α-cristobalite SiO2(101) with 4.9 single silanols per nm², band of the O-H stretch of OH bonded to Si (one mode per cell) at the reacting site before the step Zn-O-H* + HfCl4 → Zn-O-HfCl3* + HCl (earlier: ZnMe2 binds at O-H and loses Me as CH4, then H2O replaces the grafted group's Me with OH, releasing CH4), 1.6 nm² cell by rev-vdW-DF2 (remark: such values missed their lab check in r2SCAN+rVV10) -> band position (harmonic approximation) 3646 cm-1